Simulation summary

ωB97X-D3(BJ) gives gaseous Ru(CO)(tBu-dad)⁺ (doublet, rearranged, cation of: carbonyl(1,4-di-tert-butyl-1,4-diazabutadiene)ruthenium) a shortest Ru-C distance of 1.923 Å and a shortest Ru-N distance of 2.008 Å.